Simulation summary

Q: What does DD-RSH-CAM give for the point defect In_Mo in 2H-MoSe2?
A: The nearest-neighbour In–Se distance, charge state 0 is 2.67 Å, the off-center distance of the In dopant, charge state 0 is 0.08 Å, the nearest-neighbour In–Se distance, charge state -1 is 2.66 Å, the off-center distance of the In dopant, charge state -1 is 0.07 Å, the nearest-neighbour In–Se distance, charge state -2 is 2.64 Å and the off-center distance of the In dopant, charge state -2 is 0.09 Å.

Q: What does DD-RSH-CAM give for the point defect In_As in monoclinic As2Se3 (P2_1/c, monoclinic) (4e Wyckoff site, 3 Se neighbours, mean distance 2.42 Å)?
A: The nearest-neighbour In–Se distance, charge state 0 is 2.56 Å, the off-center distance of the In dopant, charge state 0 is 0.40 Å, the nearest-neighbour In–Se distance, charge state -1 is 2.65 Å, the off-center distance of the In dopant, charge state -1 is 0.11 Å, the nearest-neighbour In–Se distance, charge state -2 is 2.79 Å and the off-center distance of the In dopant, charge state -2 is 0.49 Å.

Q: What does r2SCAN+rVV10 give for In on Ge's site in cristobalite-like GeSe2 (I-42d)?
A: The nearest-neighbour In–Se distance, charge state 0 is 2.56 Å and the off-center distance of the In dopant, charge state 0 is 0.06 Å.